{"compound": "PdAg7", "space_group": "Fm-3m", "method": "r2SCAN", "electron-phonon coupling constant λ": 0.090, "electron mean free path at 300 K [nm]": 66.18}
{"compound": "Mn₂GeSiAs₄", "space_group": "No. 82", "method": "r2SCAN", "remark": "not the ground state", "cell volume per atom [Å^3/atom]": 23}
{"compound": "TiCu₂", "space_group": "No. 191", "method": "MACE-MPA-0 (machine-learned potential)", "cell volume per atom [Å^3/atom]": 14}
{"compound": "La2GaGe", "space_group": "Fm-3m", "method": "PBEsol", "remark": "without LO-TO splitting", "maximum zone-center phonon frequency (no LO-TO splitting) [cm-1]": 141}
{"compound": "Ba₃Au₂Zn₂As₄", "space_group": "No. 164", "method": "BEEF-vdW", "ΔHf [eV atom⁻¹]": -0.8}
{"compound": "V₂SiSb₃", "space_group": "No. 115", "system": "at the lattice parameters of Ti₂SiSb₃", "method": "HSE06", "density of states within about 0.2 eV of the Fermi energy [states/eV per atom]": 0.343}
{"compound": "Ga₃In₂As₄Sb", "space_group": "No. 8", "method": "r2SCAN", "cell volume per atom [Å^3/atom]": 26}
{"compound": "Ti₂MoAlN₂", "space_group": "No. 44", "system": "at p = 4 GPa", "method": "PBEsol", "lowest zone-center optical phonon frequency (negative if imaginary) [cm-1]": 151.5}